Computed values

SrYIn$_4$ (space group I-4m2); HSE06 hybrid DFT; volume 29.7 Å³ per atom